Computed values

We ran revM06 on orthorhombic ScInGaAl₂N₅ in #20 (remark: doubtful: it includes the strain energy of another functional's geometry) and found that its ΔH_mix relative to In₂GaAl₂N₅ (I4̄m2) and Sc₂GaAl₂N₅ (I4̄m2) is -9.195 meV atom⁻¹.